1. amorphous InGaZnO4 of low density (4.75 g/cm³), O atom (bonded to 1 In and 2 Zn at 1.87 to 1.99 Å), defect-free, quenched sample 2: DFT-r2SCAN (remark: such values missed their lab check; a learned potential made the glass; the sign means little, as η is near 1) ¹⁷O NMR quadrupolar coupling parameter C_Q 5.74 MHz, electric field gradient asymmetry parameter 0.92